Calculations on Ge on Si's site next to a vacancy of Si in beta-Si3N4 in P63/m (charge -1, spin 1/2, about C1 symmetry, nucleus: N with 1 N at 1.48 Å, 1 Si at 1.76 Å and 1 Ge at 1.80 Å, part of the defect, 4.04 Å from the atom with the most spin) with HSE06 yield a principal ¹⁴N hyperfine value (smallest in size) of -0.05 MHz, a principal ¹⁴N hyperfine value (middle in size) of -0.30 MHz, a principal ¹⁴N hyperfine value (largest in size) of -0.32 MHz and a core-polarization part of the isotropic ¹⁴N hyperfine coupling of 0.01 MHz.